Computed values

Crystal  Case  Method  Remark  Result
Si(100)-(2×1), with one H on each dimer atom  reaction Si-H* + AlMe2Cl → Si-Me* + AlHMeCl (ligand's swap with surface hydrogen), 1.18 nm² cell  r2SCAN+rVV10  its k-points omit Γ, so the gap may be too wide  slab LUMO energy relative to vacuum after the reaction step (any gaseous product removed) -3.41 eV
SiO2(0001) (α-quartz, 9.7 geminal SiOH/nm²)  etch step (*O)SiF3 + H(g) → *O• + SiHF3(g) (H• breaking the last Si-O back bond, from the Si side; once the site has reacted with 1 HF), simulation cell of 1.44 nm²  HSE06-D3(BJ)//r2SCAN+rVV10  -  lowest unoccupied energy level of the slab relative to vacuum after the reaction step and removal of any gaseous product -5.89 eV
β-phase Si3N4 (0001) surface functionalized with OH at 6.0 groups/nm² and NH at 6.0 groups/nm²  etch step (*N)Si(OH)3 + H2O(g) → *NH + Si(OH)4(g) (H2O breaking the last Si-N back bond; once the site has reacted with 2 H2O), simulation cell of 1.50 nm²  HSE06-D3(BJ)//r2SCAN+rVV10  one edge is a state of the slab's back; the reference surface relaxed to a lower form; the surface is metastable, as it has a lower form  lowest unoccupied energy level of the slab relative to vacuum after the reaction step and removal of any gaseous product -2.05 eV